First-principles data

We ran PBEsol on V5 W3 [Cmmm, No. 65] (at the lattice parameters of Ta5W3) and found that its electron-phonon coupling constant λ is 0.979 and its electrons' mean free path at 300 K is 2.353 nm.

When B27 titanium monosilicide (under biaxial strain of +1% in the (001) plane, other dimensions fixed) is calculated with PBEsol, the electron-phonon coupling constant λ is 0.118 and the electrons' mean free path at 300 K is 15.08 nm.

When In2 La1 [Imma, No. 74] is calculated with r2SCAN, the electron-phonon coupling constant λ is 0.581 and the electrons' mean free path at 300 K is 3.034 nm.

We ran r2SCAN on Cu1 Ru1 [Amm2, No. 38] and found that its electron-phonon coupling constant λ is 0.670 and its electrons' mean free path at 300 K is 2.743 nm.

When Ga1 Mg6 Zn1 [Pm-3, No. 200] is calculated with r2SCAN, the electron-phonon coupling constant λ is 0.430 and the electrons' mean free path at 300 K is 9.647 nm.

When C1 Hf3 N3 Nb1 [Immm, No. 71] is calculated with r2SCAN, the electron-phonon coupling constant λ is 0.975 and the electrons' mean free path at 300 K is 3.860 nm.

When TaW2MoP4 [Pmm2] is calculated with r2SCAN, the electron-phonon coupling constant λ is 0.329 and the electrons' mean free path at 300 K is 7.265 nm.

We ran PBEsol on Ga2 Se1 Te1 [R-3m, No. 166] (under +3% shear between [11-20] and [1-100]) and found that its electron-phonon coupling constant λ is 0.828 and its electrons' mean free path at 300 K is 5.278 nm.